Simulation summary

Within r2SCAN+U, Mn3Cr2Ti(PO4)6 [P1] is found to have a first-neighbor distance r(P–O) of 1.49 Å, a first-neighbor distance r(Ti–O) of 1.84 Å, a first-neighbor distance r(Mn–O) of 1.87 Å and a first-neighbor distance r(Cr–O) of 1.97 Å. Within r2SCAN, Ti2NiPtSn2 [Pm] is found to have a first-neighbor distance r(Ti–Ni) of 2.53 Å, a first-neighbor distance r(Ni–Sn) of 2.55 Å, a first-neighbor distance r(Ti–Pt) of 2.62 Å and a first-neighbor distance r(Pt–Sn) of 2.65 Å. Ir2Cu3 [R-3m] was studied in r2SCAN, where its distance between nearest copper atoms equals 2.51 Å and its first-neighbor distance r(Ir–Cu) equals 2.64 Å. Within r2SCAN, ZrTiFe2 [P4/mmm] is found to have a first-neighbor distance r(Ti–Fe) of 2.64 Å and a first-neighbor distance r(Zr–Fe) of 2.77 Å. Within r2SCAN+rVV10, LaIn2GaBr6 [R3] is found to have a first-neighbor distance r(La–Br) of 2.93 Å, a first-neighbor distance r(Ga–Br) of 3.07 Å and a first-neighbor distance r(In–Br) of 3.22 Å. Within r2SCAN+rVV10, CsTl2InCl6 [R-3] is found to have a first-neighbor distance r(In–Cl) of 2.52 Å, a first-neighbor distance r(Tl–Cl) of 3.17 Å and a first-neighbor distance r(Cs–Cl) of 3.35 Å. C16H17NO4 [P21] was studied in r2SCAN+rVV10, where its first-neighbor distance r(H–N) equals 1.03 Å, its first-neighbor distance r(H–O) equals 1.04 Å, its first-neighbor distance r(C–H) equals 1.08 Å, its first-neighbor distance r(C–O) equals 1.23 Å and its distance between nearest carbon atoms equals 1.39 Å. Within r2SCAN, FePd2 [Immm] is found to have a first-neighbor distance r(Fe–Pd) of 2.64 Å.